Computed values

crystal & system & theory & remark & SD over atoms of the In 1s chemical shift (initial state) [eV] & minimum initial-state In 1s binding energy shift relative to the mean [eV] & ΔBE_max(In 1s) (initial-state approximation, referenced to the site average) [eV] \\
\hline
a-In-Ga-O (cation ratio In:Ga = 1:2) & 24 In atoms, defect-free, quenched sample 7 & r2SCAN & not checked against measurements; a learned potential made the glass & 0.30 & -0.54 & 0.55 \\